Simulation summary

- Y3Pd2In (P4/mmm): DFT-r2SCAN states at the Fermi level per eV per atom of its element (Y 4d) 0.67, states at the Fermi level per eV per atom of its element (Pd 4d) 0.18, states at the Fermi level per eV per atom of its element (In 5s) 0.023, states at the Fermi level per eV per atom of its element (In 5p) 0.34